Ba2PbSnO6 (P4/mmm)
functional: DFT-PBE
D<sub>calc</sub>: 7.466 g/cc
average nearest-neighbor distance: 2.280 Å
a: 6.029 Å
c: 4.263 Å
mean distance between the tin site and the 5 closest atoms: 2.087 Å

ordered TiS<sub>0.5</sub>Se<sub>1.5</sub> (P3m1, #156)
functional: PBE+D3(BJ)
D<sub>calc</sub>: 4.947 g/cc
average nearest-neighbor distance: 2.514 Å
a: 3.415 Å
c: 24.25 Å
mean distance between the titanium site and the 6 closest atoms: 2.528 Å

LiFe2CuO6 (R32)
functional: DFT-PBE
remark: not the ground state
D<sub>calc</sub>: 5.038 g/cc
average nearest-neighbor distance: 1.885 Å
a: 4.998 Å
c: 12.71 Å
mean distance between the iron site and the 6 closest atoms: 1.883 Å

BiCuIn (I4mm, #107)
functional: rev-vdW-DF2
D<sub>calc</sub>: 9.326 g/cc
average nearest-neighbor distance: 2.906 Å
a: 3.265 Å
c: 12.94 Å
mean distance between the bismuth site and the 13 closest atoms: 3.331 Å